First-principles data

formula, symmetry, case, theory, remark, result
indium gallium telluride In3GaTe4, -, "2D slab, uniaxially strained by -1.5% along a shortest lattice vector", HSE06@PBE, -, electron affinity 3.7 eV
niobium cobalt gallium phosphide Nb2Co2GaP, I-42d, -, GGA-PBEsol, -, heat of formation -0.6 eV per atom
RuN3O3I, P63mc, -, mTASK, -, calculated band-gap energy 1.6 eV
Ni2Se3S, C2/m, ordered C2/m structure with 29% unlike-atom pairs, LDA, doubtful: it includes the strain energy of another functional's geometry, heat of formation -0.3 eV per atom
Y3RhAgPdGa3, P-6, +0.75% uniaxial strain along [11-20], GGA-PBEsol, -, density of electronic states g(E) within roughly 0.2 eV on either side of the Fermi level 0.781 states/eV per atom; energy difference ΔE with respect to the unstrained lattice 0.312 meV/atom; axial stress under uniaxial loading (tensile positive) 0.538 GPa
intermetallic MgFePdPt, Pmm2, -, GGA-PBEsol, -, magnetic moment 0.9 μ_B/atom
WHf2S5Te, P3m1, -, rVV10, doubtful, density of electronic states g(E) within roughly 0.2 eV on either side of the Fermi level 0.286 states/eV per atom
zinc nitride ZnN6, C2, at p = 2 GPa, HSE, -, calculated band-gap energy 4.5 eV
SrZn2YTe4, P2/m, -, MACE-MPA-0 (machine-learned potential), without LO-TO splitting, highest optical phonon frequency at Γ 150 cm⁻¹
intermetallic Zr8Ir5RhNi2, Cm, -, PET-OMat-S (machine-learned potential), without LO-TO splitting, highest optical phonon frequency at Γ 215 cm⁻¹
indium(III) antimonide, P63/mmc, at p = 1 GPa, WC, -, density of electronic states g(E) within roughly 0.2 eV on either side of the Fermi level 0.523 states/eV per atom; H − HB1 32.98 meV/atom
In5N2Sb3, Imm2, +0.8% uniaxial strain along [010], MS1, -, calculated band-gap energy 0.0 eV